Computed values

optB88-vdW//rev-vdW-DF2 predicts that atomic I adsorbed on Ru(0001) precovered with 1.3 dmpd per nm² (1.59 nm² cell, dmpd: 2,4-dimethylpentadienyl) (remark: the same calculation in rev-vdW-DF2 missed its lab check on clean surfaces) has an E_ads (negative if bound) of -3.60 eV.